Computed values

RPBE at r2SCAN's lattice predicts that lithium incorporated on the gallium sublattice in monoclinic gallium oxide (Cs-symmetric center with net charge +1 at a 4-coordinated gallium position) (remark: the ground state's spin is unsure) has an average Li–O bond length over 3 bonds to the defect Li of 1.869 Å.